First-principles data

Compound & Case & Functional & Remark & Molecular adsorption energy (negative if bound) [eV] \\
\hline
amorphous Si$_3$N$_4$ with 4.3×10¹⁴ cm⁻² NH$_2$ and 4.3×10¹⁴ cm⁻² NH & tetraisopropoxohafnium adsorbed on a full inhibitor layer of acetic acid (bound by AcOH + NH2* → C2H3O2* + NH3; 4.3 per nm²), less one molecule per cell,, A = 1.16 nm² per cell & r2SCAN+rVV10 & not checked against measurements; crowded by its periodic images; one patch of a glass that a learned potential made; the slab has a lower form & -1.40 \\
a-SiO$_2$ with a surface OH coverage of 4.1 per nm² & (2,4-dimethylpentadienyl)(ethylcyclopentadienyl)ruthenium adsorbed, A = 1.45 nm² per cell & HSE06-D3(BJ)//r2SCAN+rVV10 & not checked against measurements; one patch of a glass that a learned potential made; the slab has a lower form & -1.34 \\
bare W(110) & C6H6 adsorbed, 1.13 nm² cell & rev-vdW-DF2//r2SCAN+rVV10 & this method missed its lab check on desorption & -2.50 \\
bare Ru(0001) & dicarbonyl(cyclopentadienyl)(ethyl)ruthenium adsorbed on a full inhibitor layer of butanethiol (bound by BuSH → C4H9S* + ½ H2; 5.7 per nm²), less one molecule per cell,, 1.57 nm² cell & rev-vdW-DF2//r2SCAN+rVV10 & not checked against measurements & -0.53 \\